Simulation summary

When a Zn atom (neighbours O at 1.92, 1.94 and 2.03 Å; H at 1.59 Å; nearest metal Zn at 2.82 Å; 1.59 Å from the defect) at interstitial H (charge -1; as H on metal; nearest metals Zn at 1.6 Å, In at 1.8 Å, Zn at 3.0 Å, Ga at 3.2 Å and In at 3.3 Å) in melt-quenched amorphous InGaZnO4 (quench rate 270 K/ps) is calculated with r2SCAN ΔSCF (remark: not checked against measurements; a learned potential made the glass; usually not the lowest form at this charge; includes a lasting rearrangement of the glass; without the cell's charged background, about 0.2 eV higher per unit of positive charge), the core-level Zn 2p binding-energy shift (relative to its element's mean in the defect-free film) is -0.68 eV.